We ran WC on a (11-20) film of YGa$_2$ (thickness ≈ 13 Å, Si substituted for the outermost Ga) and found that its density of states N(E) averaged over approximately E$_F$ ± 0.2 eV is 0.475 states/eV per atom. When B20 PtAl in P213 is calculated with PBE (remark: doubtful), the density of states N(E) averaged over approximately E$_F$ ± 0.2 eV is 0.187 states/eV per atom. We ran WC on tetragonal TiNbO$_4$ in I$\bar{4}$m2 and found that its density of states N(E) averaged over approximately E$_F$ ± 0.2 eV is 0.594 states/eV per atom, its spin polarization near the Fermi level is 71.76 % and its maximum local spin moment is 0.457 Bohr magnetons. We ran PBEsol on a (001) film of ScSe (about 8 Å thick) and found that its density of states N(E) averaged over approximately E$_F$ ± 0.2 eV is 0.530 states/eV per atom. We ran PBE on trigonal NbTaC in P3m1 and found that its density of states N(E) averaged over approximately E$_F$ ± 0.2 eV is 0.285 states/eV per atom and its average v$_F$ is 3.261 10⁵ m/s. We ran PBEsol on the tetragonal CoPt$_3$Ni$_2$(110) surface in P4/mmm (d$_{slab}$ = 5.7 Å) and found that its density of states N(E) averaged over approximately E$_F$ ± 0.2 eV is 1.639 states/eV per atom, its spin polarization near the Fermi level is -33.45 % and its maximum local spin moment is 2.017 Bohr magnetons. We ran r2SCAN on rhombohedral HgGeSb$_2$ in R3m and found that its density of states N(E) averaged over approximately E$_F$ ± 0.2 eV is 0.295 states/eV per atom and its average v$_F$ is 5.081 10⁵ m/s. We ran PBE on orthorhombic HfTiC in Cmmm and found that its density of states N(E) averaged over approximately E$_F$ ± 0.2 eV is 0.597 states/eV per atom, its Voigt–Reuss–Hill shear modulus is 105.7 GPa and its Hill-averaged Young's modulus is 265.4 GPa.